Simulation summary

formula	space group	case	method	surface energy per unit area [J m-2]
LaNiGe2	Cmcm, no. 63	(001)-oriented surface, NSP calculation	r2SCAN meta-GGA	1.12
MgMoO3	P-1, no. 2	(121)-oriented surface	r2SCAN meta-GGA	1.42